{"formula": "amorphous SiO2 with 4.1 OH per nm²", "case": "reaction O-H* + WF6 → O-WF5* + HF at a full inhibitor layer of (dimethylamino)trimethylsilane (bound by SiMe3(NMe2) + H* → SiC3H9* + C2H7N; 2.8 per nm²), 1.45 nm² cell", "xc": "HSE06-D3(BJ)//r²SCAN+rVV10", "remark": "not checked against measurements; one patch of a glass that a learned potential made; the slab has a lower form", "apparent activation energy relative to the separated reactants [eV]": 1.73, "surface reaction barrier starting from the adsorbed state [eV]": 2.12, "ΔE‡ shift of the TS level by the inhibitor (inhibited − uninhibited, best site on each) [eV]": 1.64, "E(adsorbed products) − E(separated reactants) [eV]": 0.57, "reaction energy from the separated reactants to the separated products [eV]": 0.87}